Calculated properties

LaNi₂SiSn (No. 107); DFT (PBEsol) (remark: doubtful: it includes the strain energy of another functional's geometry); energy of formation: -0.63 eV per atom
In₅Mg (No. 189); DFT (PBE); energy of formation: -0.01 eV per atom
Ni₂SeTe (No. 160); PBE+D3(BJ); energy of formation: -0.23 eV per atom
TaAsBr (R3m); r2SCAN meta-GGA (remark: doubtful: it includes the strain energy of another functional's geometry); energy of formation: -0.46 eV per atom
Hf₂S₃Se (No. 8); PET-OMAD-S+D3(BJ) (machine-learned potential); energy of formation: -1.61 eV per atom
Sr2HfSnO6 (C2/m); SCAN (remark: doubtful: it includes the strain energy of another functional's geometry); energy of formation: -3.17 eV per atom
BrIn₂P (No. 31); DFT-LDA; energy of formation: -0.39 eV per atom
Co₂Fe₆Ni₃Pt (No. 38); PET-OMat-S (machine-learned potential); energy of formation: -0.05 eV per atom